Simulation summary

formula; system; functional; remark; result
fluorinated (1̄11) surface of monoclinic HfO₂ with 18.3 F atoms per nm²; "C atom (bonded to 2 H, C and Al; one of 2 alike) of intact adsorbed AlEt3, 0.76 nm⁻² coverage"; r2SCAN+rVV10; "the surface is metastable, as it has a lower form; partly dissociated, with a bond stretched by over 18%; a bond of the surface opens"; "C-H bond length (min) 1.09 Å; longest C–H bond length 1.10 Å; C-C bond distance 1.54 Å; r(C-Al) 1.94 Å; height h above the top non-H atom of the adsorbate-free slab 1.9 Å"
hydroxylated α-cristobalite SiO₂(101) (single silanols, 4.9 OH/nm²); "C atom (in C2H7NOSb; bonded to 3 H and N; C-N 1.46 Å) of the adsorbed product of the step O-Sb(NMe2)2* + H2O → O-Sb(NMe2)(OH)* + HNMe2 (earlier: Sb(NMe2)3 binds at O-H and loses NMe2 as HNMe2), 0.61 nm⁻² coverage"; r2SCAN+rVV10; the product may have lower forms; "C-H bond length (min) 1.09 Å; longest C–H bond length 1.10 Å; height h above the top non-H atom of the adsorbate-free slab 2.2 Å"
adsorbate-free wurtzite-type ZnO(101̄0); "C atom (in C3H7O; bonded to 3 H and C; one of 2 alike) of the adsorbed product of the step Ti(OiPr)4 → Ti(OiPr)3* + OiPr*, 0.75 nm⁻² coverage"; r2SCAN+rVV10; the product may have lower forms; "C-H bond length (min) 1.09 Å; longest C–H bond length 1.10 Å; C-C bond distance 1.52 Å; height h above the top non-H atom of the adsorbate-free slab 3.1 Å"
hydroxyl-covered monoclinic ZrO₂(1̄11) with a bridging OH density of 4.5 × 10¹⁴ cm⁻²; "C atom (bonded to 3 H and N; C-N 1.42 Å) of intact adsorbed Ta(NMe2)5, 0.75 nm⁻² coverage"; r2SCAN+rVV10; "at best metastable, as a reacted form is lower; a bond of the surface opens"; "C-H bond length (min) 1.10 Å; longest C–H bond length 1.12 Å; height h above the top non-H atom of the adsorbate-free slab 1.2 Å"
clean Pt(111); "C atom (in C3H9Si; bonded to 3 H and Si; one of 3 alike) of the adsorbed product of the step SiHMe3 → SiMe3* + H*, 0.94 nm⁻² coverage"; r2SCAN+rVV10; "the program warned about the relaxation's electronic state; the product may have lower forms"; "C-H bond length (min) 1.09 Å; longest C–H bond length 1.10 Å; r(C-Si) 1.87 Å; height h above the top non-H atom of the adsorbate-free slab 3.2 Å"
pristine β-Si₃N₄(0001); "C atom (bonded to 3 H and N; one of 4 alike) of intact adsorbed W(NtBu)2(NMe2)2, 0.67 nm⁻² coverage"; r2SCAN+rVV10; "the surface is metastable, as it has a lower form; partly dissociated, with a bond stretched by over 18%"; "C-H bond length (min) 1.08 Å; longest C–H bond length 1.09 Å; r(C-N) 1.49 Å; height h above the top non-H atom of the adsorbate-free slab 1.7 Å"
clean (101̄0)-oriented AlN surface; "C atom (in CH3; bonded to 3 H, and to Al of the surface) of reacted AlMe2(OiPr) (split into C4H10AlO (on Al and N) and CH3 (on Al)), 0.59 nm⁻² coverage"; r2SCAN+rVV10; other products may be lower; "C-H bond length (min) 1.09 Å; longest C–H bond length 1.10 Å; adsorbate–surface C–Al bond length 1.98 Å; height h above the top non-H atom of the adsorbate-free slab 2.0 Å"
clean Mo(110); "C atom (in CH3; bonded to 3 H, and to 3 Mo of the surface) of reacted SiMe3F (split into C2H6FSi (on Mo) and CH3 (on Mo)), 0.89 nm⁻² coverage"; r2SCAN+rVV10; other products may be lower; "C-H bond length (min) 1.09 Å; longest C–H bond length 1.14 Å; distance from C to the nearest surface Mo atom 2.36 Å; longest C–Mo(surf) bond length 2.38 Å; height h above the top non-H atom of the adsorbate-free slab 1.8 Å"